DFT results

| Formula | Space group | Functional | Result | measured |
|---|---|---|---|---|
| CsErCdTe3 | Cmcm | DFT-r2SCAN | density 5.81 g/cm³; formation energy with respect to competing phases -16 meV per atom | density 6.016 g/cm³ (orthorhombic, calculated from X-ray cell) |
| CN<sub>2</sub>S<sub>2</sub>Cl<sub>2</sub> | No. 2 | r2SCAN+D4 | density 2.08 g/cm³; formation energy with respect to competing phases 238 meV per atom | - |
| TiNiBe<sub>2</sub> | No. 166 | DFT-r2SCAN | density 4.80 g/cm³; cohesive energy per atom 4.58 eV per atom; electronic density of states at the Fermi level N(E<sub>F</sub>) 0.59 per eV per atom | - |
| SnGe2S6 | Fdd2 | DFT-PBE | density 2.70 g/cm³; formation energy with respect to competing phases 18 meV per atom; cohesive energy per atom 3.56 eV per atom | - |